First-principles data

According to harmonic transition-state theory on r2SCAN+rVV10//rev-vdW-DF2, the reaction Ru(C6H6)(chd)* → Ru(cyclo[CCHCHCHCHCH])(chd)* + H* on Ru(10-15) precovered with 5.9 O per nm² (1.69 nm² cell, chd: 1,3-cyclohexadiene) (remark: the same calculation in rev-vdW-DF2 missed its lab check on clean surfaces' barriers; the layer rearranges into a higher form than its reference, and a lower one may exist; an adsorbate's ring lies on the surface, and has nearly left its metal; the search may have missed a lower arrangement of the layer; may be too fast, as any rise to the separated fragments isn't counted) has a decadic logarithm of the forward rate coefficient in s⁻¹ at 200 °C of 8.2, a decadic logarithm of the forward rate coefficient in s⁻¹ at 300 °C of 9.0 and a decadic logarithm of the forward rate coefficient in s⁻¹ at 400 °C of 9.6.

At the HSE06 ΔSCF on r2SCAN geometries level, an O atom (neighbours Ga at 1.98 Å (which has 5 O), Ga at 2.03 Å (5 O), In at 2.22 Å (6 O), In at 2.24 Å (6 O)) in amorphous In-Ga oxide (In:Ga = 3:1) (defect-free, quenched sample 7) (remark: not checked against measurements; a learned potential made the glass) shows an O 1s BE shift vs. mean O BE of the defect-free film of 0.17 eV.

At the PBEsol on HSE06 geometries level, rhodium incorporated on the hafnium sublattice (Rh_Hf) in monoclinic HfO₂ (charge +2, spin 3/2, about C1 symmetry, nucleus: O with 1 Rh at 1.85 Å and 2 Hf at 2.25 to 2.45 Å, 1.85 Å from the atom with the most spin) (remark: a lower, rearranged state exists) shows a ¹⁷O Fermi contact term of -7.54 MHz, an axial component of the ¹⁷O hyperfine tensor, (A∥ − A_iso)/2 of 12.1 MHz, a ¹⁷O nuclear quadrupole coupling e²Qq/h of -3.62 MHz and an atomic spin population (Voronoi partitioning) of 0.471 electrons.

According to GGA-PBEsol, the band of the bend of OH bonded to Hf and Si (one mode per cell) at the reacting site after the step O-H* + O-Hf(OMe)3* → (O)2Hf(OMe)2* + MeOH (earlier: Hf(OMe)4 monomer binds at O-H and loses OMe as MeOH) on a-SiO₂ (4.1 OH/nm²) (supercell cross-section 1.5 nm²) (remark: not checked against measurements; one small patch, and a learned potential made the glass; the product may have lower forms) has an integrated IR absorption intensity per cell, polarised along the surface normal of 58 km/mol.

According to PBEsol on r2SCAN geometries, rhenium in an interstitial position (Reᵢ) in TiSi₂ in Cmcm, no. 63 (remark: not checked against measurements) has a heat of solution of Re from bulk rhenium of 3.02 eV.

According to r2SCAN with half a core hole, an O atom (neighbours Ga at 1.81 Å (which has 4 O), Zn at 1.93 Å (4 O), Ga at 1.93 Å (5 O); 3.43 Å from the defect) at an O vacancy (charge +2; the missing O was bonded to 2 Ga and 1 Zn; nearest metals Ga at 1.9 Å, Ga at 2.0 Å, Zn at 2.0 Å, Zn at 3.2 Å and Ga at 3.3 Å) in Ga-Zn-O in the amorphous phase (Ga:Zn at. ratio 2:1) (remark: such values missed their lab check; a learned potential made the glass; includes a lasting rearrangement of the glass) has an O K-edge NEXAFS onset shift referenced to the same atom without the defect of -0.20 eV and an O K-edge XAS spectral centroid relative to that of the same atom in the absence of the defect of 0.14 eV.

According to RPBE + harmonic transition-state theory on rescaled r2SCAN geometries and vibrations, diffusion of interstitial chlorine in Ni₂Si in Pnma, no. 62 (fastest direction: [010]) (remark: not checked against measurements; the small cell strains the interstitial, raising its energy; the small cell strains the saddle, raising its energy; an unconverged hop may be higher; most of the impurity would be trapped at vacancies, so a measured diffusivity would be lower) has a common logarithm of the diffusion constant in m² s⁻¹ at 100 °C of -13.1, a common logarithm of the diffusion constant in m² s⁻¹ at 400 °C of -10.2, a common logarithm of the diffusion constant in m² s⁻¹ at 800 °C of -8.7, an effective activation energy of diffusivity, −k_B d(ln D)/d(1/T), at 400 °C of 0.50 eV and a base-10 logarithm of the Arrhenius prefactor for diffusion in m²/s at 400 °C of -6.4.

According to rev-vdW-DF2, W(CO)₆(ads) on clean Ni(111) (molecular adsorbate, areal density 1.20 nm⁻²) (remark: at best metastable, as a reacted form is lower in r2SCAN+rVV10) has a d_min(C_ads-Ni_surf) of 1.82 Å.